DFT results

Task: estimate the r²SCAN+rVV10 result for Sr2SnSbAs (P21/m).
Answer: VB1–VB2 splitting 0.35 eV

Task: estimate the HSE result for Sc₂CS (P6₃/mmc).
Answer: calculated band gap 0.4 eV

Task: estimate the GW (G0W0 from r²SCAN) result for CaMg₅Sb₄ (P3̄m1).
Answer: calculated band gap 1.2 eV

Task: estimate the r²SCAN result for FeCo₄Al₅ (P4/mmm).
Answer: mean Fe Bader volume 17.3 Å³, mean Co Bader volume 18.0 Å³ and mean Al Bader volume 5.4 Å³

Task: estimate the r²SCAN+U result for ZnMnIn₂F₆ (Fm3̄m).
Answer: bandgap pressure coefficient α_P -18.4 meV/GPa, calculated ∂E_g/∂(ln V) 1.47 eV, calculated direct-gap volume deformation potential a_V 1.46 eV, log-log slope of magnetic moment versus volume 0.01 and B 79.6 GPa

Q: What does r²SCAN+rVV10 give for Y₅BiSe₄ (C2/m)?
A: The spectral width of the indefinite-permittivity range is 0.00 eV and the average imaginary part of the interband relative permittivity (800–2500 nm) is 15.

Task: estimate the r²SCAN result for Na₂BaOS (Cmcm).
Answer: electron effective mass m_n* (density of states) 0.44 m_e, effective DOS N_c (T = 300 K) 7.4e+18 cm⁻³, spacing of the two lowest CBs 0.58 eV, hole eff. mass 1.2 m_e, hole DOS mass m_dh 4.3 m_e and effective density of states in the valence band at 300 K 2.2e+20 cm⁻³

Q: What does HSE give for agmantinite (Ag₂MnSnS₄)?
A: The calculated minimum direct band gap is 1.71 eV and the calculated fundamental gap including spin–orbit effects is 1.71 eV.
Measurements on Ag2MnSnS4 (monoclinic) find a band gap of 2.0 eV.

Task: estimate the r²SCAN+rVV10 result for C₄H₇CuNO₅ (P2₁/c).
Answer: bandgap pressure coefficient α_P -12.7 meV/GPa, calculated ∂E_g/∂(ln V) 0.31 eV, calculated direct-gap volume deformation potential a_V 0.09 eV, log-log slope of magnetic moment versus volume 0.02 and B 24.1 GPa

Task: estimate the r²SCAN result for Ca₂AgGe₂ (C2/m).
Answer: average imaginary part of the interband relative permittivity (800–2500 nm) 9.6

Q: What does r²SCAN+rVV10 give for YIn₂GaI₆ (R3)?
A: The mean Y Bader volume is 16.0 Å³, the mean In Bader volume is 34.5 Å³, the mean Ga Bader volume is 23.9 Å³ and the mean I Bader volume is 51.3 Å³.

Q: What does r²SCAN give for CaNi₂SiP (P4/nmm)?
A: The optical dielectric constant (real part, 633 nm) is -4.1 and the imaginary part of the dielectric function at 633 nm is 10.

Q: What does r²SCAN give for Ba₅PuN₄H₂ (Amm2)?
A: The electron effective mass m_n* (density of states) is 2.3 m_e, the effective DOS N_c (T = 300 K) is 8.9e+19 cm⁻³, the E(next same-spin CB) − E(lowest CB) is 0.10 eV, the energy offset to the CBM of the other spin channel is 0.03 eV, the hole eff. mass is 4.1 m_e and the hole DOS mass m_dh is 4.5 m_e.

Q: What does r²SCAN give for CaYAu₂In₄ (Amm2)?
A: The number of electrons in occupied 5p states per In atom is 2.4 and the centre of gravity of the occupied In 5p states with respect to the Fermi energy is -3.14 eV.

Task: estimate the r²SCAN+rVV10 shifted to the HSE06 gap result for C16H15AgN4O3S (P-1).
Answer: index of refraction at 589 nm for light polarized 21° from the c-axis 1.75, refractive index at 589 nm for light polarized at 47° to a 1.82 and refractive index at 589 nm for light polarized at 43° to a 1.92

Q: What does r²SCAN+rVV10 give for C₁₂H₃₀N₄O₄ (P1̄)?
A: The effective mass of holes in a direction inclined at 7° to [101] is 8.5 m_e and the effective mass of holes at 10° to the ac-plane normal is 20 m_e.

Q: What does r²SCAN give for SrSn(PO₄)₂ (P3̄)?
A: The shortest P–O distance is 1.51 Å, the shortest Sn–O distance is 2.03 Å and the shortest Sr–O distance is 2.84 Å.

Q: What does r²SCAN+U give for SmCrO4 (I4122)?
A: The number of electrons in occupied 5d states per Sm atom is 1.1, the VBM-referenced center of mass of the occupied Sm 5d partial DOS is -4.62 eV, the number of electrons in occupied 3d states per Cr atom is 3.9, the VBM-referenced center of mass of the occupied Cr 3d partial DOS is -4.98 eV, the number of electrons in occupied 2p states per O atom is 4.8 and the VBM-referenced center of mass of the occupied O 2p partial DOS is -4.04 eV.

Task: estimate the r²SCAN+rVV10 shifted to the HSE06 gap result for Mn₄In₄Se₅S₅ (Cm).
Answer: refractive index n_b at 589 nm 2.79, c-axis refractive index at 589 nm 2.79 and refractive index at 589 nm normal to the bc plane 3.02

Q: What does r²SCAN give for Ba₃Pd₄As₄ (C2/m)?
A: The elastic constant C11 is 118 GPa, the elastic constant C12 is 64.2 GPa, the elastic constant C13 is 51.8 GPa, the elastic constant C22 is 123 GPa, the elastic constant C23 is 43.0 GPa and the elastic constant C33 is 96.8 GPa.

Q: What does r²SCAN+U give for Cu₃RhF₈ (P1)?
A: The mean Cu Bader volume is 10.9 Å³, the mean Rh Bader volume is 11.9 Å³ and the mean F Bader volume is 14.1 Å³.

Task: estimate the r²SCAN+rVV10 result for Sr2CaS3 (Immm).
Answer: modulus of the calcium nuclear quadrupole coupling e²Qq/h 0.871 MHz and highest nuclear quadrupole resonance frequency of calcium 0.180 MHz

Task: estimate the r²SCAN result for MoNiPt (Imm2).
Answer: elastic constant C44 164 GPa, elastic constant C55 74.0 GPa and elastic constant C66 162 GPa

Q: What does r²SCAN+rVV10 give for Ag₂MnGeTe₄ (I4̄2m)?
A: The number of electrons in occupied 4d states per Ag atom is 9.9, the VBM-referenced center of mass of the occupied Ag 4d partial DOS is -4.05 eV, the number of electrons in occupied 3d states per Mn atom is 5.4, the VBM-referenced center of mass of the occupied Mn 3d partial DOS is -3.48 eV, the number of electrons in occupied 4s states per Ge atom is 1.4 and the VBM-referenced center of mass of the occupied Ge 4s partial DOS is -9.62 eV.

Q: What does r²SCAN give for Sr₂MgIn (Fm3̄m)?
A: The formation energy per atom is -0.3 eV/atom.

Q: What does r²SCAN+rVV10 shifted to the HSE06 gap give for Tl₃ErSc₂Te₆ (C2/m)?
A: The RI (λ = 589 nm, ⊥ ab plane) is 3.82, the refractive index n_b at 589 nm is 3.91 and the index of refraction for a-polarized light (589 nm) is 3.91.

Task: estimate the r²SCAN result for YPt₂O₆ (P3̄1m).
Answer: volume-normalised absorption cross-section of a small spherical particle in water over 400–700 nm 3.5 μm²/μm³ and volume-normalised absorption cross-section of a small spherical particle in water over 700–1350 nm 4.5 μm²/μm³

Q: What does HSE give for Cu₂MgSe₂ (P2₁)?
A: The calculated minimum direct band gap is 1.25 eV and the calculated fundamental gap including spin–orbit effects is 1.15 eV.

Task: estimate the r²SCAN result for Y₄RhPd₂ (R3̄m).
Answer: spectral width of the indefinite-permittivity range 0.00 eV and average imaginary part of the interband relative permittivity (800–2500 nm) 36

Task: estimate the r²SCAN result for Mg6IrPt5 (Cmmm).
Answer: mean Mg Bader volume 5.0 Å³, mean Ir Bader volume 25.9 Å³ and mean Pt Bader volume 25.5 Å³

Task: estimate the r²SCAN result for Y2PtAl6Si4 (R-3m).
Answer: average imaginary part of the interband relative permittivity (800–2500 nm) 18

Q: What does r²SCAN+rVV10 give for C₁₃H₁₂O₅ (P2₁)?
A: The electron effective mass m_n* (density of states) is 2.9 m_e, the effective DOS N_c (T = 300 K) is 1.2e+20 cm⁻³, the spacing of the two lowest CBs is 0.71 eV, the hole eff. mass is 15 m_e, the hole DOS mass m_dh is 9.0 m_e and the effective density of states in the valence band at 300 K is 6.7e+20 cm⁻³.